First-principles data

[r²SCAN on r²SCAN+rVV10 geometries] beta-Ga2O3 (010) (clean surface), surface Ga atom (bonded to 3 O, and to N of the adsorbate; 0.1 Å below the adsorbate-free surface's top heavy atom) beside intact adsorbed aniline, areal coverage of 0.73 per square nanometer (remark: the surface is metastable, as it has a lower form): net Bader charge of the gallium atom in the ground state = 1.84 e, Bader charge of Ga with the core hole (hole charge included) = 2.23 e
[r²SCAN on r²SCAN+rVV10 geometries] a-InGaZnO4 with OH coverage of 6.9 nm⁻², surface Ga atom (bonded to 4 O, and to O of the adsorbate; 1.1 Å below the adsorbate-free surface's top heavy atom) beside the adsorbed product of the step O-TiCl3* + H2O → O-TiCl2(OH)* + HCl (earlier: TiCl4 binds at O-H and loses Cl as HCl), areal coverage of 0.86 per square nanometer (remark: one small patch, and a learned potential made the glass; the surface is metastable, as it has a lower form; the product may have lower forms): net Bader charge of the gallium atom in the ground state = 1.95 e, Bader charge of Ga with the core hole (hole charge included) = 2.36 e